First-principles data

HSE06+SOC predicts that triclinic SnS [P-1, No. 2] has a S (undoped, highest-σ direction, 600 K) of -809 μV K⁻¹, a S (undoped, highest-σ direction, 900 K) of -599 μV K⁻¹, a Seebeck coefficient S of the undoped material at 600 K along the axis of second-highest conductivity of 645 μV K⁻¹, a Seebeck coefficient S of the undoped material at 900 K along the axis of second-highest conductivity of 427 μV K⁻¹, a thermoelectric power of the undoped crystal along its least conducting principal axis at 600 K of 246 μV K⁻¹ and a thermoelectric power of the undoped crystal along its least conducting principal axis at 900 K of 98 μV K⁻¹.

r²SCAN+SOC gives monoclinic HgCdTe<sub>2</sub> [Cm, No. 8] (remark: The undoped crystal's own electrons and holes change the coefficient by 10 μV/K or more up to 10¹⁸ per cm³ at 300 K, up to 10¹⁹ at 600 K and up to 10²⁰ at 900 K, and the second set's often at heavier doping and lower temperature too. Those values, of which some even have their sign reversed, hang on the gap, and on giving electrons and holes the same relaxation time. r2SCAN usually makes a gap too narrow. HSE06 gives these bands a gap of 0.45 eV) an undoped Seebeck coefficient at 300 K of -172 μV K⁻¹, an undoped Seebeck coefficient at 600 K of -116 μV K⁻¹ and an undoped Seebeck coefficient at 900 K of -99 μV K⁻¹.

r²SCAN+SOC gives Cd2Sn2SbAs3 [C2] (remark: The undoped crystal's own electrons and holes change the coefficient by 10 μV/K or more up to 10¹⁹ per cm³ at 300 K, up to 10¹⁹ at 600 K and up to 10²⁰ at 900 K, and the second set's often at heavier doping and lower temperature too. Those values, of which some even have their sign reversed, hang on the gap, and on giving electrons and holes the same relaxation time. r2SCAN usually makes a gap too narrow. HSE06 gives these bands a gap of 0.11 eV) a thermoelectric power of the undoped crystal along its least conducting principal axis at 300 K of -77 μV K⁻¹, a thermoelectric power of the undoped crystal along its least conducting principal axis at 600 K of -64 μV K⁻¹ and a thermoelectric power of the undoped crystal along its least conducting principal axis at 900 K of -61 μV K⁻¹.

r²SCAN+SOC predicts that tetragonal NdRuAsO [P4/nmm, No. 129] (remark: The undoped crystal's own electrons and holes change the coefficient by 10 μV/K or more up to 10²¹ per cm³ at 300 K, up to 10²¹ at 600 K and up to 10²¹ at 900 K, and the second set's often at heavier doping and lower temperature too. Those values hang on the overlap, and on giving electrons and holes the same relaxation time. r2SCAN can close a real gap. In the DFT code and without spin-orbit coupling, HSE06 gives these bands no gap) has a thermopower S (undoped, a direction, 300 K) of 3 μV K⁻¹, a thermopower S (undoped, a direction, 600 K) of 4 μV K⁻¹, a thermopower S (undoped, a direction, 900 K) of 5 μV K⁻¹, a Seebeck tensor component S<sub>cc</sub> at 300 K without doping of -17 μV K⁻¹, a Seebeck tensor component S<sub>cc</sub> at 600 K without doping of -14 μV K⁻¹ and a Seebeck tensor component S<sub>cc</sub> at 900 K without doping of -10 μV K⁻¹.